First-principles data

HfIrSn [P-62m]; r²SCAN; modulus of rigidity: 71.4 GPa; tensile modulus: 189 GPa
CrN [P63/mmc]; PBE; total magnetic moment per atom: 0.00 Bohr magnetons per atom
Mo5P2Si [I4/mcm]; PBE; total magnetic moment per atom: 0.00 Bohr magnetons per atom
As3Sr [C2/m]; r²SCAN+rVV10; formation energy from the elements: -0.75 eV per atom
F6LuNaTl2 [C2/m]; r²SCAN; volumetric mass density: 7.16 g/cm3; signed distance to the hull of all other phases (positive above): 13 meV atom⁻¹; crystal binding energy relative to isolated atoms: 4.60 eV per atom
Zr5In3Ga [P63/mcm]; r²SCAN; formation energy from the elements: -0.48 eV per atom
antiperovskite FeNNi3; PBE; volumetric mass density: 7.69 g/cm3; signed distance to the hull of all other phases (positive above): 200 meV atom⁻¹; crystal binding energy relative to isolated atoms: 4.76 eV per atom; electronic density of states at the Fermi level N(EF): 1.45 per eV per atom
CsIrO4 [C2/c]; r²SCAN; volumetric mass density: 5.10 g/cm3; signed distance to the hull of all other phases (positive above): 26 meV atom⁻¹